{"formula": "Os2Ru2GeSn3", "sg": "P1, #1", "xc": "SCAN", "remark": "doubtful: it includes the strain energy of another functional's geometry", "energy relative to the composition-weighted average of Ru4GeSn3 and Os4GeSn3 in their R3 forms [meV/atom]": -12.33}